Computed values

Q: What does ωB97M-V/SMD//B3LYP-D4 with no outer waters give for the aqueous conversion of [Pb(C2HO4)(H2O)2]⁺ (distorted seesaw, singlet, ligand bound by 2 carboxyl O, protonated at carboxyl O) to [Pb(C2HO4)(H2O)4]⁺ (square pyramidal, singlet, ligand bound by 1 carboxyl O, protonated at carboxyl O) (balanced by liquid water; ligand, in any protonation state: oxalate) (remark: not checked against measurements)?
A: The ΔG° at 25 °C is 18.3 kJ/mol.

Q: What does r2SCAN on HSE06 geometries give for C on As's site next to a vacancy of As in zinc-blende GaAs [F-43m] (charge +1, spin 1/2, about Cs symmetry, nucleus: As with 4 Ga at 2.44 to 2.47 Å, 2.44 Å from the atom with the most spin) (remark: this charge is never the stable one; the isotropic part lacks core polarization; in a test radical the isotropic part was over 25% off the all-electron value)?
A: The ⁷⁵As isotropic hyperfine coupling constant a_iso is 29.0 MHz and the axial hyperfine interaction parameter b for ⁷⁵As (where A∥ = a + 2b) is 14.9 MHz.

Task: estimate the binary-encounter-Bethe (BEB) theory on G0W0 levels//ωB97X-D3(BJ) result for gaseous Mo(NtBu)2 (name: bis(tert-butylimido)molybdenum) (remark: not checked against measurements; a ground state's spin is unsure).
Answer: Maxwellian-averaged ionization rate coefficient at an electron temperature of 2 eV 1.7e-15 m³/s, Maxwellian-averaged ionization rate coefficient at an electron temperature of 3 eV 1e-14 m³/s, Maxwellian-averaged ionization rate coefficient at an electron temperature of 5 eV 5.7e-14 m³/s and Maxwellian-averaged ionization rate coefficient at an electron temperature of 10 eV 2.6e-13 m³/s

Q: What does HSE06 at r2SCAN's lattice give for a Si_{Hf}-V_{Hf} pair in ferroelectric orthorhombic HfO₂ (charge -4, C1 symmetry, local vibrational mode: the highest of 3, mainly a stretch of O-Si) (remark: its lab check passed, but had no case like this)?
A: The harmonic vibrational frequency is 1063 cm⁻¹.

Task: estimate the HSE06 on r2SCAN geometries result for an H atom (neighbours Ga at 1.67 Å (which has 3 O), Zn at 1.69 Å (3 O); nearest O at 2.55 and 2.55 Å) at interstitial H (charge -1; as H on metal; nearest metals Ga at 1.7 Å, Zn at 1.7 Å, Ga at 2.5 Å, In at 3.5 Å and In at 3.6 Å) in amorphous In-Ga-Zn-O (In:Ga:Zn = 2:3:1) (remark: such values missed their lab check, which had only other elements; a learned potential made the glass; usually not the lowest form at this charge; includes a lasting rearrangement of the glass).
Answer: C_Q (e²qQ/h) of ²H 0.083 MHz and η (EFG) 0.27

Q: What does PBEsol on rescaled r2SCAN geometries give for an isolated [100] wire in vacuum, 0.75 nm in diameter, of tetragonal Ru₂Al₃ [I4/mmm] (10 atoms per repeat, as Al6Ru4, 300 K, current along the wire) (remark: not checked against measurements; functionals differ widely on its moments)?
A: The G_ball is 5.48 G₀, the ballistic conductance per unit area is 0.968 ×10¹⁵ S/m², the Sharvin conductance per unit area relative to the bulk value is 1.97 and the bulk-normalized conductivity (CRTA, same τ as bulk) is 1.24.

Q: What does ωB97M-V/SMD//B3LYP-D4 with no outer waters give for [Ni(NH₃)₅(H₂O)]³⁺ dissolved in water (octahedral, doublet)?
A: The HOMO eigenvalue is -10.741 eV, the energy of the lowest unoccupied molecular orbital (which may be diffuse) is -2.114 eV, the solvation free energy (continuum model) is -1860.3 kJ/mol and the dipole moment about the center of mass is 1.91 D.

Task: estimate the HSE06 result for a Ga dangling bond (backed by three N) with added F near the interface of Si3N4 on the polar faces of Al0.25Ga0.75N (0.6 Å into the Al0.25Ga0.75N from interface 1, the metal face, (0001), of Al0.25Ga0.75N against Si3N4) (remark: one site in one model; the site was built around H, so may be tight; a lower structure may be missing; the passivant also bonds to other atoms; not checked against measurements).
Answer: binding energy of F (positive for bound) referenced to the F interstitial 6.0 Å deep in Al₀.₂₅Ga₀.₇₅N, E_F at midgap of Al₀.₂₅Ga₀.₇₅N 3.98 eV

Q: What does RPBE on r2SCAN geometries give for vacancy-mediated migration of calcium in cubic Mo₃Al [Pm3̄n] (on Mo's site, paired with a vacancy of Mo, rich limits set by the pure elements or spontaneous vacancies, ignoring other compounds) (remark: the same calculation in r2SCAN missed its lab check; an upper bound; diffusion in real samples may be far faster)?
A: The E_a for diffusion, equilibrium c_v, Mo-rich is 5.54 eV and the E_a for diffusion, equilibrium c_v, Al-rich is 5.23 eV.

Q: What does rev-vdW-DF2 give for Hf(CH3O)(MeCp)2(CH3) adsorbed on Si-terminated HfSi(210) (axes b < c < a)?
A: The shortest interfacial Hf–Si bond, adsorbate Hf to surface Si is 2.99 angstrom, the nearest-neighbor distance from adsorbate Hf to surface Hf is 3.79 angstrom, the shortest interfacial C–Hf bond, adsorbate C to surface Hf is 2.67 angstrom, the shortest interfacial H–Hf bond, adsorbate H to surface Hf is 2.23 angstrom, the shortest interfacial O–Hf bond, adsorbate O to surface Hf is 2.11 angstrom and the maximum Hf–C bond distance in the adsorbate is 2.65 angstrom.

Task: estimate the r2SCAN+rVV10//rev-vdW-DF2 result for the decomposition of surface-bound NH₃ to surface-bound NH₂ and H on Mo(321) with 3.0 coadsorbed (CH₃)₃CN per nm² (1.67 nm² cell) (remark: the same calculation in rev-vdW-DF2 missed its lab check on clean surfaces' barriers; the layer has a lower arrangement that the search missed; counts from the reactant's rearranged layer; the top may be too high, as its layer is in a higher form than the reactant's; the search may have missed a lower arrangement of the layer; the clean surface's cell may differ in width).
Answer: change in apparent activation energy relative to the clean surface, both measured from the gas phase 0.27 eV

Task: estimate the DD-PBE0 on HSE06 geometries result for the Ag_{Si} defect in β-Si₃N₄ [P6₃/m] (charge 0, spin 3/2, about Cs symmetry, nucleus: Si with 4 N at 1.72 to 1.73 Å, 1.73 Å from the atom with the most spin, the higher in axial coupling's size of 2 such) (remark: the isotropic part lacks core polarization).
Answer: ²⁹Si Fermi contact term 8.46 MHz and ²⁹Si anisotropic HFCC A_aniso (A∥ = A_iso + 2A_aniso) -0.45 MHz